DFT results

transition-state theory on HSE06-D3(BJ)//r2SCAN+rVV10 predicts that the reaction Cl* + H* → HCl(g) (recombinative desorption) at the two atoms of one dimer (Si-Cl and Si-H) on H-passivated Si(001)-2×1, except at the reaction site, with a single subsurface P atom just below that site (2.36 nm² cell) (remark: r2SCAN+rVV10 missed its lab check on barriers; its electronic state is in doubt) has a decadic logarithm of the kinetic constant for passing over the barrier, k in s⁻¹, at 400 °C of -1.7, a decadic logarithm of the kinetic constant for passing over the barrier, k in s⁻¹, at 600 °C of 1.9, a decadic logarithm of the kinetic constant for passing over the barrier, k in s⁻¹, at 800 °C of 4.1 and a decadic logarithm of the kinetic constant for passing over the barrier, k in s⁻¹, at 1000 °C of 5.7.
RPBE predicts that an O vacancy near the interface of HfO2/SiO2 on Si(001) (1.1 Å into the amorphous SiO2 from interface 1, the upper (001) face of Si against SiO2, total charge 0, reaction: Si-Si + HF → Si-F + H-Si) (remark: one path at one site in one model; may include a change elsewhere in the stack; not checked against measurements) has an activation energy of the forward reaction of 1.11 eV, an energy of the transition state relative to the final state of 2.69 eV and a ΔE = E$_{final}$ − E$_{initial}$ of -1.58 eV.
RPBE gives one adsorbed Co atom on an Ag(111) substrate (unreacted with the surface) (remark: the same calculation in r2SCAN+rVV10 missed its lab check) a −E$_{ads}$, relative to the free atom (positive for stable adsorption) of 1.87 eV.
r²SCAN gives GaN (P63mc) with Sn on 1.39% of the Ga sites (6.1×10²⁰ cm⁻³) (periodic array of neutral dopants, at the undoped r2SCAN lattice, no spin-orbit coupling) (remark: the same calculation in HSE06 missed its lab check) a Burstein–Moss shift of the undoped host at the same electron concentration in the rigid-band approximation of 1.088 eV, an optical effective mass of the undoped host in the rigid-band approximation at the same electron concentration of 0.370 m_0 and an unscreened Drude plasma frequency of the pure host with equivalent rigid-band electron doping of 1.51 eV.